First-principles data

1. tetragonal Sc2IrPt intermetallic (P4/mmm), (1 1 0)-oriented surface, film 9.1 angstroms in thickness: HSE06 hybrid DFT work function φ 4.05 eV
2. rhombohedral Ba4IrS6 (barium iridium sulfide) (R-3c): r2SCAN meta-GGA heat of formation -1.82 eV atom⁻¹
3. Ta3Pt4 (I4/mmm), (110) surface, 7.1 Å film: optPBE-vdW (remark: doubtful: it includes the strain energy of another functional's geometry) surface formation energy 1.94 J m⁻²
4. δ-molybdenum mononitride (P63mc), scandium substitutional on molybdenum (site 1 of 2), site fraction 1/16: r2SCAN meta-GGA density of electronic states g(E) within roughly 0.4 eV on either side of the Fermi level 0.421 states/eV per atom
5. cubic indium oxide, beryllium substitutional on indium (site 2 of 2), site fraction 1/16: HSE06 hybrid DFT computed highest occupied to lowest unoccupied eigenvalue gap 1.774 eV, M_tot per cell 1 Bohr magnetons, largest on-site spin moment 0.787 Bohr magnetons
6. rhombohedral Ta2NiAl3 intermetallic (R-3m), indium substitutional on aluminum, site fraction 1/12: optB88-vdW (remark: doubtful: it includes the strain energy of another functional's geometry) substitution energy E_sub 1.72 eV
7. monoclinic KSnFI2 (P21/m), tellurium substitutional on iodine (5-fold site), site fraction 1/12: DFT-LDA M_tot per cell 0.969 Bohr magnetons, largest on-site spin moment 0.390 Bohr magnetons
8. tetragonal Sr2Zn3Al4Si (strontium zinc aluminum silicide) (P-4m2), neutral silicon self-interstitial, 30-atom cell, μi = μi(pure element): r2SCAN-L (remark: doubtful: it includes the strain energy of another functional's geometry) formation energy E_f 2.80 eV
9. trigonal Ta3Cr8Ga intermetallic (P3m1), neutral missing tantalum atom (next to 12 Cr, 3 Ga and 1 Ta), 36-atom cell, μi = μi(pure element): HSE06 hybrid DFT (remark: doubtful: it includes the strain energy of another functional's geometry) formation energy E_f 5.75 eV
10. ZrRu2Si2 (I4/mmm): MS-PBEl V/N 15.5 Å³ per atom
11. triclinic Pt2Au13 intermetallic (P-1), neutral missing gold atom (site 6 of 7), 30-site supercell: r2SCAN meta-GGA density of electronic states g(E) within roughly 0.4 eV on either side of the Fermi level 0.305 states/eV per atom
12. orthorhombic HfTiGe2O8 (Imm2): HSE06 hybrid DFT cell parameter a 6.383 angstrom, b-axis lattice constant 6.485 angstrom, c lattice constant 6.000 angstrom, ρ_calc 6.681 g/cm^3, ⟨dNN⟩ 1.899 angstrom, average bond length from Ge to its 6 closest atoms 1.913 angstrom
13. monoclinic Fe2Co3Ni2 intermetallic (C2/m): r2SCAN meta-GGA heat of formation -0.05 eV atom⁻¹
14. rhombohedral Mg2Zn5S7 (magnesium zinc sulfide) (R3m), silver substitutional on magnesium (site 2 of 2), site fraction 1/6: r2SCAN meta-GGA substitution energy E_sub 4.12 eV
15. Au5Ag5Al2 (C2/m), Hg substituting for Al, 1 in 6: r2SCAN meta-GGA density of electronic states g(E) within roughly 0.4 eV on either side of the Fermi level 0.266 states/eV per atom
16. tetragonal TaRu5Al4 intermetallic (P4/mmm), neutral antisite ruthenium on the tantalum sublattice, 40-atom cell, μi = μi(pure element): MACE-MPA-0 (machine-learned potential) formation energy E_f 1.68 eV